DFT results

With DFT (PBEsol), we obtain for t-phase HfO2 (space group P42/nmc) with 6.25 cation% Al and 6.25 cation% P (stress-free, Hf28Al2P2O64 SQS supercell, one configuration) (remark: the same calculation in r2SCAN+rVV10 missed its lab check; the tetragonal cell is distorted, and is tetragonal only on average) a ΔE relative to the monoclinic phase of -20.2 meV per formula unit.
Calculations on antipolar orthorhombic (Pbca) ZrO2 with Si on 6.25% of the cation sites and Sn on 6.25% of the cation sites (stress-free, one quasi-random Zr28Si2Sn2O64 cell) with r2SCAN+rVV10 (remark: not checked against measurements; the monoclinic phase is strongly distorted; a more distorted form of the stress-free monoclinic phase is lower) yield a ΔE relative to the monoclinic phase of 46.5 meV per formula unit.
With DFT (r2SCAN), we obtain for t-phase ZrO2 (space group P42/nmc) with 6.25 cation% Ba and 6.25 cation% Mo (stress-free, Zr28Ba2Mo2O64 SQS supercell, one configuration) (remark: the same calculation in r2SCAN+rVV10 missed its lab check; the monoclinic phase is strongly distorted) a ΔE relative to the monoclinic phase of -5.3 meV per formula unit.
Calculations on t-phase ZrO2 (space group P42/nmc) with 6.25 cation% Ga and 6.25 cation% V (stress-free, Zr28Ga2V2O64 SQS supercell, one configuration) with HSE06 on r2SCAN+rVV10 geometries (remark: the same calculation in r2SCAN+rVV10 missed its lab check; the tetragonal cell is distorted, and is tetragonal only on average) yield a ΔE relative to the monoclinic phase of 15.8 meV per formula unit.